Computed values

formula & symmetry & case & method & result \\
\hline
RuCoCu & - & (10-10) film, about 9 Å thick, with Pd for the outermost Cu & r2SCAN & density of states within about 0.2 eV of the Fermi level 0.828 states/eV per atom; spin polarisation near the Fermi level -17.79 %; largest spin moment on one atom 2.126 μB \\
monoclinic ZrTa$_2$C$_3$ & C2/c, No. 15 & Ta$_{Zr}$[0] center, 36-atom supercell & r2SCAN & density of states within about 0.4 eV of the Fermi level 0.279 states/eV per atom \\